Calculated properties

Within r²SCAN, C18 Os8 Ta21 (#147) is found to have a mean atomic volume of 12.2 Å³/atom.
Within r2SCAN+rVV10, Fe1 P5 Si3 (#1) is found to have a mean atomic volume of 16.8 Å³/atom.